{"compound": "clean TiN (100) facet", "system": "TiI4 adsorbed, 1.16 nm² surface unit cell", "method": "rev-vdW-DF2//r²SCAN+rVV10", "remark": "not checked against measurements", "molecular adsorption energy (negative if bound) [eV]": -3.84}
{"compound": "amorphous Ta2O5 with 4.7 OH per nm²", "system": "bis(ethylcyclopentadienyl)ruthenium adsorbed, 1.27 nm² cell", "method": "optB88-vdW//r²SCAN+rVV10", "remark": "not checked against measurements; one patch of a glass that a learned potential made; the slab has a lower form", "molecular adsorption energy (negative if bound) [eV]": -1.55}
{"compound": "clean Ru(0001)", "system": "tris(dimethylamino)silane adsorbed on a full inhibitor layer of aniline (bound by aniline → C6H6N* + ½ H2; 1.9 per nm²), 1.57 nm² surface unit cell", "method": "r²SCAN+rVV10", "remark": "not checked against measurements", "molecular adsorption energy (negative if bound) [eV]": -0.98}
{"compound": "non-crystalline Al₂O₃ with 7.2 surface OH groups per square nanometer", "system": "MoO2Cl2 adsorbed on a full inhibitor layer of dichlorodimethylsilane (bound by SiMe2Cl2 + H* → SiC2H6Cl* + HCl; 3.6 per nm²), less one molecule per cell,, 1.11 nm² surface unit cell", "method": "ωB97M-V//r²SCAN+rVV10", "remark": "not checked against measurements; one patch of a glass that a learned potential made; the slab has a lower form", "molecular adsorption energy (negative if bound) [eV]": -0.69}
{"compound": "clean W(110)", "system": "methoxo(methyl)bis(methylcyclopentadienyl)hafnium adsorbed on a full inhibitor layer of acetylacetone (enol) (bound by Hacac → C5H7O2* + ½ H2; 2.7 per nm²), 1.48 nm² surface unit cell", "method": "r²SCAN+rVV10", "remark": "not checked against measurements", "molecular adsorption energy (negative if bound) [eV]": -0.82}
{"compound": "amorphous SiO2 with 4.1 OH per nm²", "system": "Hf(NO3)4 adsorbed on a full inhibitor layer of (dimethylamino)trimethylsilane (bound by SiMe3(NMe2) + H* → SiC3H9* + C2H7N; 2.8 per nm²), 1.45 nm² cell", "method": "HSE06-D3(BJ)//r²SCAN+rVV10", "remark": "not checked against measurements; one patch of a glass that a learned potential made; the slab has a lower form", "molecular adsorption energy (negative if bound) [eV]": -0.65}
{"compound": "β-Si3N4(0001) with 6.0 OH and 6.0 NH per nm²", "system": "bis(cyclopentadienyl)dihydridomolybdenum adsorbed, 1.50 nm² cell", "method": "r²SCAN+rVV10", "remark": "not checked against measurements; the slab has a lower form", "molecular adsorption energy (negative if bound) [eV]": -0.86}
{"compound": "amorphous MoO₃ slab with a surface OH density of 4.1 per nm², modeling the native oxide on molybdenum", "system": "tetrakis(dimethylamido)hafnium adsorbed on a full inhibitor layer of ethanol (bound by EtOH + OH* → C2H5O* + H2O; 3.4 per nm²), less one molecule per cell,, 1.46 nm² surface unit cell", "method": "rev-vdW-DF2//r²SCAN+rVV10", "remark": "not checked against measurements; a structure isn't fully relaxed; its electronic state is in doubt; one patch of a glass that a learned potential made", "molecular adsorption energy (negative if bound) [eV]": -1.79}